First-principles data

crystal & symmetry & case & method & result \\
\hline
CuFeSe2 (copper iron selenide) & P-4m2, No. 115 & temperature: 300 & r2SCAN meta-GGA & 4ph scattering rate Γ_4ph normalised by the total rate for heat-carrying modes at 300 K (BTE with r2SCAN force constants) 23.9 %; MFP below which phonons contribute 50% of κ_lat at 300 K (r²SCAN, BTE) 232.0 nm \\
Zr2CN & R-3m, No. 166 & - & r2SCAN meta-GGA & formation enthalpy -1.52 eV/atom \\
NaMoO2 & P-1 & temperature: 900, bands: hse06, carriers: electrons, doping: 19 & AMSET without the carriers' screening of phonons (r²SCAN's bands fitted to HSE06's, with spin-orbit coupling) & S (AMSET, n_e = 10¹⁹ cm⁻³, T = 900 K) -588 μV K⁻¹; n-type PF_max at 900 K calculated with AMSET 11.8 μW/(cm K²); maximum n-type power factor along the best axis at 900 K (AMSET) 27.8 μW/(cm K²); best-to-worst-axis S²σ ratio at 900 K from AMSET, at the electron concentration that maximizes the best-axis S²σ 77.3; peak n-type ZT at 900 K with an assumed lattice thermal conductivity 0.84 \\
LaSn6Ru3IrTe6 & R3 & - & r2SCAN meta-GGA & lattice contribution to the thermal conductivity at 300 K, maximized over direction (Boltzmann equation, r2SCAN functional) 1.86 W/m-K \\
Bi2O2Te (bismuth oxytelluride) & C2/m, No. 12 & - & r²SCAN with the gap of HSE06, with independent particles & 365 nm k value of the film 2.24; Re(ñ) of the film at 365 nm 3.51 \\
BaY4Ge3Si2O17 & P-1, No. 2 & - & first-order quasi-harmonic phonons in HSE06 (with r²SCAN's k-mesh correction) & HSE06 volume at 300 K including vibrational effects 14.07 Å³/atom; HSE06 share of the thermal expansion from γ > 0 modes offset by γ < 0 modes at 300 K 11 % \\
Cs4ZnGa2SnTe8 & P2, No. 3 & - & r2SCAN meta-GGA & average volume per atom 42.7 Å³/atom \\
EuBe8As2P4 & Immm, No. 71 & (001) surface plane & r²SCAN+rVV10 & vacuum work function 2.09 eV \\